bare W(110) surface relative to amorphous SiO2 with 4.1 OH nm⁻², initial uptake of bis(cyclopentadienyl)dimethylhafnium after the inhibitor acetic acid (100 Pa; a full layer wherever it stays), precursor supplied at 10 Pa by transition-state theory on rev-vdW-DF2//r²SCAN+rVV10 (no better than guessing on published processes) (remark: this method missed its lab check on sticking probabilities; first steps on ideal surfaces, not a film's selectivity; one patch of a glass that a learned potential made; the limits are for a further step that takes 1 s or no time; the slab has a lower form; this approach missed its lab check on selectivity; uptake on SiO2 may be too low; uptake on W(110) may be too low) => lower bound on the uptake rate on W(110) relative to that on SiO2 at 150 °C, as log10 -77.2, upper limit of log10 of the uptake rate on W(110) over that on SiO2 at 150 °C -71.5